orthorhombic Pt2Nb (space group Immm) was studied in PBEsol + SOC, where its phonon energy below which half of the resistivity at 77 K lies equals 15 meV.
Within HSE06 + SOC, electron transport in rhombohedral La2GeI2 (space group R-3m) is found to have a highest power factor over relaxation time (300 K) of 22 ×10¹⁰ W/(m K² s), a highest power factor over relaxation time (600 K) of 41 ×10¹⁰ W/(m K² s) and a highest power factor over relaxation time (900 K) of 58 ×10¹⁰ W/(m K² s).
La3ZnO (space group Imma) was studied in r²SCAN+rVV10, where its rms displacement at 298 K (La, a) equals 0.117 Å, its rms displacement at 298 K (La, b) equals 0.121 Å, its rms displacement at 298 K (La, c) equals 0.125 Å, its rms displacement at 298 K (Zn, a) equals 0.150 Å, its rms displacement at 298 K (Zn, b) equals 0.133 Å and its rms displacement at 298 K (Zn, c) equals 0.139 Å.
Within r2SCAN, cubic PbCsF3 (space group Pm-3m) is found to have an energy above hull of 13 meV/atom, a cohesive energy of 3.92 eV/atom, a density of 5.84 g/cm³ and a formation energy with spin-orbit coupling of -2.624 eV/atom. Measurements on it find a density of 6 g/cm³.
Holes in ferruccite (NaBF4) (space group Cmcm) was studied in HSE06 + SOC (remark: The holes are so heavy that they may hop rather than move in bands, which the calculation assumes), where its highest power factor over relaxation time (300 K) equals 20 ×10¹⁰ W/(m K² s), its highest power factor over relaxation time (600 K) equals 25 ×10¹⁰ W/(m K² s) and its highest power factor over relaxation time (900 K) equals 24 ×10¹⁰ W/(m K² s).
Within r²SCAN + SOC, holes in AgInGeS4 (space group I-4) is found to have a Seebeck coefficient at 600 K (doping 1e+18 per cm³) of 794 μV/K, a Seebeck coefficient at 600 K (doping 1e+19 per cm³) of 595 μV/K, a Seebeck coefficient at 600 K (doping 1e+20 per cm³) of 397 μV/K and a Seebeck coefficient at 600 K (doping 1e+21 per cm³) of 202 μV/K.
monoclinic MgSnAs2O8 (space group C2/m) (temperature: 300 K) was studied in r2SCAN, where its cubic forces at classical thermal displacements percent of harmonic equals 15, its four phonon percent of heat carrying phonons scattering equals 5 and its tunnelling percent of conductivity equals 3.
Within r²SCAN+rVV10, triclinic ZnSb2F12 (space group P-1) (remark: without LO-TO splitting) is found to have a top optical phonon of 707 cm-1.
Within r²SCAN + SOC, valence-band holes in monoclinic V2O5 (space group C2/m) is found to have a Seebeck coefficient at 600 K (doping 1e+18 per cm³) of 805 μV/K, a Seebeck coefficient at 600 K (doping 1e+19 per cm³) of 606 μV/K, a Seebeck coefficient at 600 K (doping 1e+20 per cm³) of 408 μV/K and a Seebeck coefficient at 600 K (doping 1e+21 per cm³) of 212 μV/K.
Within r²SCAN + SOC, electron transport in rhombohedral Pb8InRb5 (space group R-3m) (remark: The undoped crystal's own electrons and holes change the coefficient by 10 μV/K or more up to 10¹⁹ per cm³ at 600 K and up to 10²⁰ at 900 K, and the second set's often at heavier doping and lower temperature too. Those values, of which some even have their sign reversed, hang on the gap, and on giving electrons and holes the same relaxation time. r2SCAN usually makes a gap too narrow. HSE06 gives these bands a gap of 0.51 eV) is found to have a Seebeck coefficient at 300 K (doping 1e+18 per cm³) of -506 μV/K, a Seebeck coefficient at 300 K (doping 1e+19 per cm³) of -314 μV/K, a Seebeck coefficient at 300 K (doping 1e+20 per cm³) of -153 μV/K and a Seebeck coefficient at 300 K (doping 1e+21 per cm³) of -29 μV/K.
Within r2SCAN, trigonal Ga3Pt2 (space group P-3m1) is found to have a highest mode slope of 3.1 cm-1/GPa, a highest mode Gruneisen parameter of 2.14, a least Gruneisen parameter of modes from 50 cm-1 of 1.7 and a bulk modulus of 151 GPa.
trigonal BiMg3Sb (space group P3m1) was studied in r²SCAN+rVV10 and r²SCAN, where its mean longitudinal polar phonon equals 25 meV.